First-principles data

the gas-phase reaction TiH4 + NH3 → TiH3(NH2) + H2 was studied in ωB97M(2)//PBE0-D3(BJ) (remark: not checked against measurements), where its heat of reaction at 298 K (ΔH, negative if exothermic) equals -139.0 kJ/mol.
Within ωB97M-V//ωB97X-D3(BJ), the homogeneous gas reaction WOCl₄ + H₂O → W(OH)₂Cl₄ (addition route) (remark: not checked against measurements) is found to have a heat of reaction ΔH at 298 K of 10.8 kJ/mol, a ΔG_rxn (100 °C, 1 bar) of 64.8 kJ/mol, a ΔG_rxn (200 °C, 1 bar) of 79.1 kJ/mol, a ΔG_rxn (300 °C, 1 bar) of 93.2 kJ/mol and a ΔG_rxn (400 °C, 1 bar) of 107.1 kJ/mol.
Within ωB97M(2)//PBE0-D3(BJ), the gas-phase reaction Ir(iPr-amd)(cod) + H2 → IrH(cod) + HiPr-amd (cod: 1,5-cyclooctadiene, iPr-amd: N,N'-diisopropylacetamidinato) (remark: not checked against measurements) is found to have a heat of reaction at 298 K (ΔH, negative if exothermic) of 188.8 kJ/mol.
the gas-phase reaction LaEt3 + H2O → LaEt2(OH) + C2H6 was studied in PBE0-D3(BJ) (remark: not checked against measurements), where its heat of reaction at 298 K (ΔH, negative if exothermic) equals -182.6 kJ/mol and its reaction entropy ΔSr (298 K, 1 bar) equals 19 J/(mol K).
the gas-phase reaction MoO2(iPr-amd)2 + H2 → MoO2H(iPr-amd) + HiPr-amd (iPr-amd: N,N'-diisopropylacetamidinato) was studied in ωB97M(2)//PBE0-D3(BJ) (remark: not checked against measurements), where its heat of reaction at 298 K (ΔH, negative if exothermic) equals 89.3 kJ/mol.
Within ωB97M(2)//PBE0-D3(BJ), the gas-phase reaction SiH2Cl2 → SiH2Cl + Cl (remark: not checked against measurements) is found to have a ΔH_rxn at 298 K of 463.3 kJ/mol.
the gas-phase reaction NH3 + Si(OH)3(Si(OH)3) → SiH(OH)3 + Si(OH)3(NH2) (second reactant: a molecular model of an oxygen vacancy, which is an Si-Si bond; surface modeled: silica) was studied in CCSD(T)//ωB97X-D3(BJ) (remark: not checked against measurements), where its heat of reaction ΔH at 298 K equals -94.5 kJ/mol.
the gas-phase reaction SiH2(NMe2)2 + NH3 → SiH(NH2)(NMe2)2 + H2 was studied in r²SCAN-D4//PBE0-D3(BJ), where its heat of reaction at 298 K (ΔH, negative if exothermic) equals -59.5 kJ/mol.
ScCl₃ + Al(N(CH₃)₂)3 → Sc(N(CH₃)₂)Cl₂ + Al(N(CH₃)₂)2Cl (ligand exchange, gas phase) was studied in PBE0-D3(BJ)//ωB97X-D3(BJ) (remark: not checked against measurements), where its heat of reaction ΔH at 298 K equals -5.8 kJ/mol.
the formation of Hf(SiCl₃)Cl₃ from HfCl₄ and SiCl₂ via gas-phase insertion was studied in CCSD(T)//ωB97X-D3(BJ) (remark: the same calculation in ωB97M-V missed its lab check on transition metals' reaction enthalpies; the bond is only partly broken in the product), where its heat of reaction ΔH at 298 K equals -35.9 kJ/mol.
the gas-phase reaction WCl₆ + HCOOH → W(HCOO)Cl₅ + HCl was studied in PBE0-D3(BJ)//ωB97X-D3(BJ) (remark: the same calculation in ωB97M-V missed its lab check on transition metals' reaction enthalpies), where its heat of reaction ΔH at 298 K equals 15.5 kJ/mol.
Within CCSD(T)//PBE0-D3(BJ), the gas-phase reaction TaBr5 + H2S → TaBr4(SH) + HBr (remark: not checked against measurements) is found to have a heat of reaction at 298 K (ΔH, negative if exothermic) of 22.0 kJ/mol.
the gas-phase reaction AlH2Br → AlHBr + H was studied in r²SCAN+rVV10//PBE0-D3(BJ) (remark: not checked against measurements), where its ΔH_rxn at 298 K equals 330.2 kJ/mol.
the silylation channel of the gas-phase HfF₄ + Si₂H₆ reaction leading to Hf(SiH₃)F₃ + SiH₃F was studied in PBE0-D3(BJ)//ωB97X-D3(BJ) (remark: not checked against measurements), where its heat of reaction ΔH at 298 K equals 97.1 kJ/mol.
Within ωB97M(2)//PBE0-D3(BJ), the gas-phase reaction TiCp2Me2 + NH3 → TiCp2Me(NH2) + CH4 (remark: not checked against measurements) is found to have a heat of reaction at 298 K (ΔH, negative if exothermic) of -103.0 kJ/mol.
Within ωB97M(2)//PBE0-D3(BJ), the gas-phase reaction Al(CH3O)Cl2 → Al(HCHO)Cl2 + H (remark: not checked against measurements) is found to have a ΔH_rxn at 298 K of 403.4 kJ/mol.
Within PW6B95-D3(BJ)//ωB97X-D3(BJ), gas-phase ligand exchange between NbI₅ and BH₃ to form NbHI₄ and BH₂I (remark: not checked against measurements) is found to have a heat of reaction ΔH at 298 K of 16.5 kJ/mol.
the gas-phase reaction Hf(NMe2)4 + H2S → Hf(NMe2)3(SH) + HNMe2 was studied in r²SCAN-D4//PBE0-D3(BJ) (remark: not checked against measurements), where its heat of reaction at 298 K (ΔH, negative if exothermic) equals -43.8 kJ/mol.
the gas-phase reaction WO₂Cl₂ + CH₃OH → WO₂(CH₃O)Cl + HCl was studied in r²SCAN-D4//ωB97X-D3(BJ) (remark: the same calculation in ωB97M-V missed its lab check on transition metals' reaction enthalpies), where its heat of reaction ΔH at 298 K equals -2.1 kJ/mol.
the gas-phase reaction SiCl3(NEt2) → SiCl3(NHEt) + C2H4 was studied in r²SCAN-D4//PBE0-D3(BJ) (remark: not checked against measurements), where its heat of reaction at 298 K (ΔH, negative if exothermic) equals 77.8 kJ/mol.
the gas-phase reaction Rh(C2H4)2Cp → Rh(C2H4)2 + Cp was studied in CCSD(T)//PBE0-D3(BJ) (remark: not checked against measurements), where its ΔH_rxn at 298 K equals 368.5 kJ/mol.
the formation of Zr(SiCl₂F)F₃ from ZrF₄ and SiCl₂ via gas-phase insertion was studied in ωB97M-V//ωB97X-D3(BJ) (remark: this method missed its lab check on transition metals' reaction enthalpies), where its heat of reaction ΔH at 298 K equals -50.5 kJ/mol, its ΔG_rxn (100 °C, 1 bar) equals 5.0 kJ/mol, its ΔG_rxn (200 °C, 1 bar) equals 20.8 kJ/mol, its ΔG_rxn (300 °C, 1 bar) equals 36.6 kJ/mol and its ΔG_rxn (400 °C, 1 bar) equals 52.3 kJ/mol.
the gas-phase oxygen transfer RuO4 + CO → RuO3 + CO2 was studied in PW6B95-D3(BJ)//ωB97X-D3(BJ) (remark: the same calculation in ωB97M-V missed its lab check on transition metals' reaction enthalpies), where its heat of reaction ΔH at 298 K equals -195.2 kJ/mol.
Within r²SCAN+rVV10//PBE0-D3(BJ), the gas-phase reaction Co(tmeda)Cl2 → Co(CH3N(CH2)CH2CH2N(CH3)CH3)Cl + HCl (tmeda: tetramethylethylenediamine) (remark: not checked against measurements; a ground state's spin is unsure) is found to have a ΔH_rxn at 298 K of 253.3 kJ/mol.
Within r²SCAN+rVV10//PBE0-D3(BJ), the gas-phase reaction cyclo[C(O)CH2CHCHCHCHCHCH] → cyclo[C(O)CH2CHCHCHCHCCH] + H (remark: not checked against measurements; a species has a lower, rearranged form) is found to have a ΔH_rxn at 298 K of 382.1 kJ/mol.
Within ωB97M(2)//PBE0-D3(BJ), the gas-phase reaction P(NEt2)3 + H2O → P(NEt2)2(OH) + HNEt2 (remark: not checked against measurements) is found to have a heat of reaction at 298 K (ΔH, negative if exothermic) of -23.4 kJ/mol.
Within ωB97M-V//ωB97X-D3(BJ), the gas-phase protolysis Ti(N(CH3)2)4 + HCl → Ti(N(CH3)2)3Cl + HN(CH3)2 (remark: this method missed its lab check on transition metals' reaction enthalpies) is found to have a heat of reaction ΔH at 298 K of -107.1 kJ/mol, a ΔG_rxn (100 °C, 1 bar) of -115.4 kJ/mol, a ΔG_rxn (200 °C, 1 bar) of -118.1 kJ/mol, a ΔG_rxn (300 °C, 1 bar) of -120.8 kJ/mol and a ΔG_rxn (400 °C, 1 bar) of -123.5 kJ/mol.
Within PBE0-D3(BJ), the gas-phase reaction SnH3(NEtMe) → SnH3(NHMe) + C2H4 (remark: not checked against measurements) is found to have a heat of reaction at 298 K (ΔH, negative if exothermic) of 91.4 kJ/mol and a reaction entropy ΔSr (298 K, 1 bar) of 166 J/(mol K).
Within CCSD(T)//PBE0-D3(BJ), the gas-phase reaction BCl2(NHtBu) → BCl2(NH2) + Me2C=CH2 (remark: not checked against measurements) is found to have a heat of reaction at 298 K (ΔH, negative if exothermic) of 64.6 kJ/mol.
the gas-phase reaction Hf(CH3)2Cp2 + Si(O)(OSiH3)2 → Hf(OSi(OSiH3)2(cyclo[CHCHCHCHCH]))(CH3)2Cp (second reactant: a molecular model of a silanone, which is an Si=O; surface modeled: silica) was studied in PBE0-D3(BJ)//ωB97X-D3(BJ) (remark: not checked against measurements), where its heat of reaction ΔH at 298 K equals -241.4 kJ/mol.
Within CCSD(T)//PBE0-D3(BJ), the gas-phase reaction SiH3(nBu) → SiH4 + C4H8 (C4H8: 1-butene) (remark: not checked against measurements) is found to have a heat of reaction at 298 K (ΔH, negative if exothermic) of 110.5 kJ/mol.
Within ωB97M-V//PBE0-D3(BJ), the gas-phase reaction Te(NEt2)2 + H2O → Te(NEt2)(OH) + HNEt2 (remark: not checked against measurements) is found to have a heat of reaction at 298 K (ΔH, negative if exothermic) of -1.2 kJ/mol, a Gibbs free energy of reaction at 298 K and 1 bar of -13 kJ/mol, a Gibbs free energy of reaction at 500 K and 1 bar of -22 kJ/mol and a Gibbs free energy of reaction at 700 K and 1 bar of -31 kJ/mol.